DFT results

Crystal, Symmetry, Case, Method, Remark, Result
amorphous In-Zn oxide (In:Zn = 1:2), -, "O atom (neighbours Zn at 1.96 Å (which has 4 O), In at 2.07 Å (4 O), In at 2.12 Å (6 O), Zn at 2.49 Å (4 O); 2.58 Å from the defect) at interstitial H (charge -1; as H on metal; nearest metals Zn at 1.7 Å, Zn at 1.8 Å, In at 2.1 Å, Zn at 3.1 Å and Zn at 3.7 Å)", HSE06 on r2SCAN geometries, such values missed their lab check; a learned potential made the glass; usually not the lowest form at this charge, ¹⁷O quadrupole coupling C_Q (eQV_zz/h) 5.13 MHz; asymmetry η_Q of the quadrupole coupling tensor 0.13
polar orthorhombic (Pca21) HfO2 with Al on 6.25% of the cation sites and Nb on 6.25% of the cation sites, -, "(001) film at 0% biaxial strain, one quasi-random Hf28Al2Nb2O64 cell", r2SCAN+rVV10, not checked against measurements, a-axis lattice constant 5.235 angstrom; unit-cell edge b 4.979 angstrom; lattice constant c 5.022 angstrom
non-crystalline InGaZnO₄, -, "O atom (bonded to 1 Ga and 3 Zn; 2.94 Å from the defect) at an O vacancy holding two H (charge 0; as two H on metals; the missing O was bonded to 2 In, 1 Ga and 1 Zn; nearest metals In at 2.1 Å, Zn at 2.2 Å, Ga at 2.3 Å, In at 2.6 Å and Zn at 3.0 Å)", LAK on r2SCAN geometries, such values missed their lab check; a learned potential made the glass, ¹⁷O quadrupole coupling C_Q (eQV_zz/h) 4.30 MHz
a-Al₂O₃ with a surface OH coverage of 7.2 per nm², -, "reaction O-[C4H12NSi]* + Ru(EtCp)2 → O-Ru(EtCp)* + [C4H12NSi]EtCp (Ru(EtCp)2 = bis(ethylcyclopentadienyl)ruthenium) at a full inhibitor layer of bis(dimethylamino)dimethylsilane (bound by SiMe2(NMe2)2 + H* → SiC4H12N* + C2H7N; 1.8 per nm²), 1.11 nm² supercell, gas pressure 10 Pa", transition-state theory on r2SCAN+rVV10, "not checked against measurements; from a constrained structure, not a true saddle; one patch of a glass that a learned potential made; the slab has a lower form; with estimated vibrations", "log10 of the first-order pre-exponential factor for reaction of the adsorbed species in s⁻¹ at 250 °C 11.9; log10 of the surface reaction rate constant relative to the adsorbed state, k in s⁻¹, T = 250 °C -46.4"
H/Si(111), -, "reaction H* + H* → H2(g) (recombinative desorption) at two neighbouring top atoms (Si-H and Si-H), lateral cell area of 1.15 nm²", RPBE//r2SCAN+rVV10, not checked against measurements, "ΔE_rxn (separated products) 2.11 eV; ΔE_r to the adsorbed product state, prior to desorption 2.16 eV; desorption energy of the gas-phase product -0.04 eV"
gaseous dichlorodioxochromium (CrO2Cl2), -, "O atom (bonded to Cr; one of 2 alike), free molecule", r2SCAN+rVV10, -, O–Cr bond length 1.55 angstrom
w-GaN:La with La at 33.3% of cation sites, -, "(0001) film, +2% epitaxial strain, one Ga₃₂La₁₆N₄₈ SQS supercell", HSE06 on r2SCAN+rVV10 geometries, this method missed its lab check, calculated E_g (counting any defect levels) 2.2 eV
CuAu-ordered GaAlAs2, P-4m2, "N on As's site, an ordered alloy, in the growth that favours it most, with chemical potentials relative to the elements of -2.91 eV for N and -0.9 eV for As", r2SCAN with HSE06 band edges, not checked against measurements, formation energy in the 0 charge state with the Fermi level at the valence band maximum 2.70 eV; formation energy in the -1 charge state with the Fermi level at the valence band maximum 4.57 eV; formation energy in the -2 charge state with the Fermi level at the valence band maximum 6.57 eV; formation energy for E_F in the middle of the band gap 2.70 eV
sixth transition state in the aqueous cleavage of the Si-N bond of Si(OSiH3)(NH2)2-NHSiH3 (a cluster model of silicon oxynitride) by HF with H3O⁺, -, "3 further explicit waters, etchant at 1 mol/L, its parts already together, associative path; at this point: Si-N breaks", ωB97M-V/SMD//B3LYP-D4, -, Si–N(leaving group) Wiberg bond index 0.10; intrinsic atomic orbital partial charge on the central silicon atom 1.87 e; leaving-nitrogen IAO charge -1.00 e
Pca2_1 HfO₂ (111) slab in vacuum (3 cation layers), -, "P_s along c, 1 × (F⁻ adsorbed on the + face, F replacing O on the − face) per cell of area 45 Å²", one-shot HSE06 on r2SCAN+rVV10 orbitals and geometries, not checked against measurements; the k-mesh can miss a band edge, ionization energy at the positive polar face 8.31 eV; ionization potential of the negatively polarized surface 7.76 eV; P+ surface electron affinity 2.45 eV; electron affinity of the negative polar surface 1.90 eV; calculated E_g (counting any surface states) 5.9 eV
HF + GeF₃(OSiH₃) → SiH₃(OH) + GeF₄ (in water), -, "un-ionized molecules at 1 M in pure water, without explicit solvation", LC-ωPBE-D3(BJ)/SMD//B3LYP-D4, checked against only a few measurements; the continuum hydrates HF too weakly, G(products) − G(reactants) at 25 °C -0.4 kJ mol⁻¹
CCHCHCC adsorbed on Al/Ni-terminated NiAl(110) precovered with 8.5 O per nm², -, 0.94 nm² cell, rev-vdW-DF2, "the layer rearranges into a higher form than its reference, and a lower one may exist", "shortest C-Ni distance (adsorbate C, surface Ni) 1.86 angstrom; shortest C-Al distance (adsorbate C, surface Al) 2.12 angstrom; max. C-C bond length (adsorbate) 1.41 angstrom; d_max(C-H) within the adsorbate 1.10 angstrom"
the gas-phase silylation SiH2Cl2 + SiH4 → SiH3SiH2Cl + HCl, -, -, PW6B95-D3(BJ)//ωB97X-D3(BJ), not checked against measurements, reaction enthalpy ΔH_r (298 K) 95.4 kJ mol⁻¹
"Hf₀.₅Zr₀.₅O₂ in the tetragonal P42/nmc structure with Y replacing 18.8% of the cations, charge-balanced by vacancies on 4.69% of the O sites", -, "zero stress, one Hf₁₃Zr₁₃Y₆O₆₁ special quasirandom structure (SQS)", r2SCAN+rVV10, "the tetragonal cell is distorted, and is tetragonal only on average; nearer to cubic than to tetragonal", shortest cell edge in the pseudocubic setting 5.125 angstrom; intermediate edge length of the pseudocubic cell 5.135 angstrom; longest pseudocubic lattice parameter 5.136 angstrom
PdBi₂, "I4/mmm, No. 139", crystal structure from r2SCAN, r²SCAN, "without dispersion, so weakly bound layers or chains may lie too far apart; the lattice has imaginary phonons at 295 K in one or more functionals", "(ρ₀λ)_a, constant mean free path 11.6 ×10⁻¹⁶ Ω m²; product of bulk resistivity and electron mean free path for current along c, with constant mean free path 14.9 ×10⁻¹⁶ Ω m²; constant-mean-free-path ρλ (harmonic mean over the three principal axes) 12.5 ×10⁻¹⁶ Ω m²"
pristine Ru(0001), -, "reaction Ru(chd)(CO)3 → C9H7O3Ru* + H* (by C-H scission; Ru(chd)(CO)3 = tricarbonyl(1,3-cyclohexadiene)ruthenium) at a full inhibitor layer of butanethiol (bound by BuSH → C4H9S* + ½ H2; 5.7 per nm²), less one molecule per cell,, slab cell with a surface area of 1.57 nm²", r2SCAN+rVV10, an unconfirmed saddle, Bader charge of the reacting C atom at the transition state -0.04 e; Bader charge of the reacting H atom at the transition state -0.16 e
polar orthorhombic (Pca21) Hf₀.₅Zr₀.₅O₂ with Ca on 3.12% of the cation sites and compensating vacancies on 1.56% of the O sites, -, "(001) film, -2% biaxial strain, Zr₁₆Hf₁₅CaO₆₃ SQS cell, homogeneous polarization switching via the tetragonal phase", r²SCAN, the same calculation in r2SCAN+rVV10 missed its lab check; real films switch at far lower fields, "E_c,int from the path's maximum slope, forward direction 10.7 MV/cm; homogeneous-switching coercive field from the path's steepest slope, backward 8.6 MV/cm"
zinc-blende aluminum monophosphide, "F4̄3m, No. 216", Tiᵢ defect, DD-RSH-CAM, -, Ti–P nearest-neighbour bond length for charge +3 2.38 angstrom; Ti–Al nearest-neighbour bond length for charge +2 2.59 angstrom
vacant O site near the interface of SiO₂ on the (001) surface of Si₀.₇₅Ge₀.₂₅ strained to Si, -, "0.9 Å into the Si0.75Ge0.25 from interface 1, total charge 0, reaction: Si-Si + H2 → Si-H + H-Si", HSE, one path at one site in one model; not checked against measurements, ΔE_TS vs. neutral site + H₂(g) 1.65 eV; formation energy of the final state from the neutral site and gas-phase H₂ -0.42 eV
gaseous Mo(acac)2⁺, -, "quartet, cation of: bis(acetylacetonato)molybdenum", ωB97X-D3(BJ), -, Mo–O distance (center to ligand) 1.987 angstrom; O-Mo-O bond angle (min.) 85 °; widest angle at molybdenum between two Mo–O bonds 123 °
polar orthorhombic (Pca21) ZrO₂ with Ba on 6.25% of the cation sites and compensating vacancies on 3.12% of the O sites, -, "zero stress, one Zr₃₀Ba₂O₆₂ special quasirandom structure (SQS)", r2SCAN+rVV10, -, cell volume normalised by the number of cation sites 34.56 Å³; avg. polar displacement of anions vs. ideal fluorite lattice sites 0.295 angstrom
"OH-terminated α-cristobalite SiO₂(101), 4.9 single SiOH/nm²", -, "reaction O-Hf(NEtMe)3* + H2O2 → O-Hf(NEtMe)2(OOH)* + HNEtMe (co-reactant's ligand exchange; following O-H* + Hf(NEtMe)4 → O-Hf(NEtMe)3* + HNEtMe; the grafted Hf is bonded to one O and one OH of the surface), lateral cell area of 1.63 nm²", r2SCAN+rVV10, not checked against measurements, "adsorption energy before reaction (negative if bound) -0.80 eV; E_rxn (separated products vs. separated reactants) -0.61 eV; energy of reaction from isolated reactants to isolated products, at the best site identified -1.05 eV; energy of reaction from isolated reactants to adsorbed products, before any product desorbs -1.36 eV; desorption energy of the gas-phase product 0.75 eV"
"intermediate in the aqueous cleavage of the Si-Si bond of Si(OH)2-Si on an edge of a ten-atom cage cut from silicon and capped with H, as on a (100) face (a cluster model of silicon) by water", -, "3 further explicit waters, in pure water, direct path with no adduct; at this point: with the bond broken and a new group on the center", ωB97M-V/SMD//B3LYP-D4, -, intrinsic atomic orbital partial charge on the central silicon atom 1.58 e; leaving-silicon IAO charge -0.38 e
the gas-phase dissociative ionization e⁻ + Si(O)HBr → SiOBr + H⁺ + 2 e⁻, -, -, B2GP-PLYP-D3(BJ)//ωB97X-D3(BJ), not checked against measurements, minimum energy thermochemically required for the reaction at 0 K 16.97 eV